Calculated properties

Crystal; Symmetry; measured; Method; Result
monoclinic InSeS; #14; -; rev-vdW-DF2; "calculated density 4.83 g/cm³; energy above the lowest-energy combination of other phases 91 meV atom⁻¹"
orthorhombic ZrNb2C3; #71; -; r²SCAN; "calculated density 7.35 g/cm³; energy above the lowest-energy combination of other phases 16 meV atom⁻¹; cohesive energy of the solid 7.67 eV per atom; electronic DOS g(E_F) 0.31 per eV per atom"
CoPt3Si8; Pm-3m; -; r²SCAN; "calculated density 8.01 g/cm³; energy above the lowest-energy combination of other phases 13 meV atom⁻¹; cohesive energy of the solid 5.35 eV per atom; electronic DOS g(E_F) 0.15 per eV per atom"
orthorhombic TlVO3; #57; density = 6.09 g/cm³ (290 K); r2SCAN+rVV10; "calculated density 6.25 g/cm³; energy above the lowest-energy combination of other phases 5 meV atom⁻¹; cohesive energy of the solid 5.28 eV per atom"